compound, space group, system, theory, remark, result
O on N's site in a stack of amorphous Al2O3 between TiN(001) electrodes with 5.2 more O per nm², -, "in the electrode's outer plane at interface 1, at a site bonded to 5 Ti, 8.6×10¹³ per cm²", GGA-PBEsol, one site in one model, Bader charge of the O atom -1.32 e
gas-phase reaction MgCl(SH) → MgCl + SH, -, -, PBE0-D3(BJ), -, "Mg-S bond distance to the departing ligand in the reactant complex 2.276 Å; total Wiberg-Mayer bond index to the leaving ligand 0.51; relaxed stretching force constant of the bond being broken 171 N/m; q_Bader(LG), reactant (LG = leaving group) -0.79 e; De (frozen fragment geometries) 340 kJ/mol"
activated complex in the gas-phase protolytic reaction between Rh(CH2CHCH2)(CO)2 and N2H4 that yields Rh(NH2NH)(CO)2 and CH3CHCH2, -, singlet path, ωB97X-D3(BJ), -, interatomic distance R(H-C) of the incipient bond 1.28 Å; forming-bond H-C Mayer BO 0.65
"Cl-terminated Si(100)-(2×1), one Cl per surface dimer atom", -, "reaction Mo(CO)6 → Mo(CO)5* + CO, 1.18 nm² cell", r2SCAN+rVV10, this method missed its lab check on barriers, barrier height measured from the adsorbed state 1.55 eV; apparent activation energy relative to the separated reactants 1.21 eV
gas-phase proton-transfer reaction TiF4 + H2O2 → Ti(OOH)F3 + HF, -, -, ωB97M-V//ωB97X-D3(BJ), this method missed its lab check on activation energies, singlet TS enthalpy relative to isolated reactants (T = 298 K) 23.9 kJ/mol
gas-phase abstraction Pt(MeCp)(CH3)3 + Cl → Pt(cyclo[C(CH2)CHCHCHCH])(CH3)3 + HCl, -, -, ωB97X-D3(BJ), -, partial atomic charge (Hirshfeld) on Pt in product 1 0.49 e; d(Cl–H) of the new bond in the second product 1.28 Å; MBO(Cl–H) for the new bond in the second product 0.99; Hirshfeld atomic charge of Cl in the second reaction product -0.13 e
baddeleyite-type (P21/c) Hf0.75Zr0.25O2 with 3.12% of O sites left empty and no charge compensation of the vacancies, -, "stress-free, one quasi-random Hf24Zr8O62 cell", GGA-PBEsol, not checked against measurements, "orientationally averaged static dielectric constant, clamped cell 19.1; average high-frequency dielectric constant ε∞ 5.51; smallest principal component of the clamped static dielectric tensor 15.7; intermediate principal component of the static permittivity tensor (clamped) 19.6; largest principal static εr at constant strain 22.0"
zinc blende Al0.75Sc0.25N with Ge on 18.8% of the cation sites and compensating vacancies on 6.25% of the cation sites, -, "stress-free, one quasi-random Al24Sc12Ge9N48 cell", HSE06 on r2SCAN+rVV10 geometries, not checked against measurements, energy relative to the wurtzite phase 72.6 meV per formula unit
gaseous ZrCpBr⁺, -, cation of: bromo(cyclopentadienyl)zirconium, ωB97M-V//ωB97X-D3(BJ), -, ground-state multiplicity 2
clean (110) facet of W, -, "reaction MoF6 → MoF4* + F* + F*, 1.13 nm² cell", r2SCAN+rVV10, not checked against measurements, reaction energy to the adsorbed products relative to the separated reactants (annealed surface) -5.97 eV
gas-phase dissociative electron attachment e⁻ + P(iPr)Cl2 → PCl2⁻ + iPr, -, -, PBE0-D3(BJ)//ωB97X-D3(BJ), not checked against measurements, "Eth (thermochemical, 0 K) 1.19 eV"
CO adsorbed on single-layer WSe2 without a substrate, -, "coverage 0.66 per nm², intact", HSE06-D3//r2SCAN+rVV10, not checked against measurements, adsorption energy (negative if bound) -0.18 eV
"180° polarization domain wall on the (110) plane of orthorhombic Hf0.5Zr0.5O2 (space group No. 29, Pca2_1)", -, "with the tetragonal pattern kept and the polar layers in register, cations ordered in planes that alternate along b", HSE06 on r2SCAN+rVV10 geometries, not checked against measurements, "σDW 301.9 mJ/m²; coherent domain-wall motion barrier per step, with O kept in its cation tetrahedron 52.6 mJ/m²"
α-SnO, P4/nmm, Ba on Sn's site, DD-RSH-CAM, -, "shortest Ba–O bond length, q = 0 2.55 Å; magnitude of the Ba displacement from its lattice site for defect charge 0 0.30 Å"
rhombohedral bismuth(III) telluride, "R-3m, rhombohedral", "aluminum incorporated on the bismuth sublattice, μ_i = μ_i(pure element) for every species", HSE, not checked against measurements, ΔHf (EF = E_VBM + Eg/2) -0.32 eV; most stable charge state with the Fermi level at midgap 0.00 e; defect formation energy at the valence band maximum (q = 0) -0.32 eV
isolated neutral Na–Cd atom pair, -, "lowest electronic state found, head-on collision, by centre-of-mass energy", scalar-relativistic MP2, not checked against measurements, closest-approach distance at 1 eV 2.288 Å; closest-approach distance at 3 eV 1.938 Å; closest-approach distance at 10 eV 1.563 Å; closest-approach distance at 30 eV 1.271 Å; closest-approach distance at 100 eV 0.992 Å; closest-approach distance at 300 eV 0.736 Å